First-principles data

crystal, space group, theory, bulk modulus [GPa]
NaPd2O3, R-3m, MACE-MPA-0 (machine-learned potential), 50